Computed values

According to PET-OMat-S (machine-learned potential), As<sub>2</sub>Ga<sub>2</sub>InP [P3m1] has a lowest zone-center optical phonon frequency (negative if imaginary) of 44.89 cm-1.
At the DFT-PBEsol level, rutile-type IrO<sub>2</sub> shows a lowest zone-center optical phonon frequency (negative if imaginary) of 177.2 cm-1.